Calculated properties

W substituting for Co at the (112)[1-10] Σ3 symmetric tilt grain boundary in fluorite-type CoSi2, 1 solute atom per 1.04 nm²; r2SCAN (remark: not checked against measurements; the fracture surfaces are metastable; a lower, rearranged form isn't counted; may not be fully relaxed; the host has moments that may be an artifact); Rice-Wang change in work of separation per solute atom, solute at its most stable site on either fracture surface (negative if embrittling) -0.56 eV; ΔW_sep (solute at its lowest-energy fracture-surface site) -0.09 J/m²; free-surface segregation energy from its most stable form, off the lattice sites beside an empty Co site, in bulk CoSi2 (negative if bound) (solute at its most stable site on either fracture surface) -1.78 eV